1. SrCuSn2Si in I4mm, lattice fixed to that of SrPtSn2Si: r²SCAN+rVV10 DOS near EF (about ±0.2 eV) 0.195 states/eV per atom
2. SrBa in Pm-3m: LDA volume 51 Å^3/atom
3. Rb2ZnSiTe4 in I-42m: PBEsol C13 8.27 GPa, C33 55.69 GPa, C44 8.82 GPa, Poisson's ratio from the Hill-averaged bulk and shear moduli 0.270, longitudinal wave velocity of the polycrystalline aggregate 2.614 km/s, vt (polycrystal) 1.467 km/s
4. TaZnSi2 in P4/mmm: PET-OMAD-S (machine-learned potential) minimum optical phonon frequency ω_min at the Γ point (imaginary modes negative) 106.1 cm-1